We ran GGA-PBEsol on Hf6Si2P in P-62m, No. 189 and found that its formation energy is -0.86 eV per atom.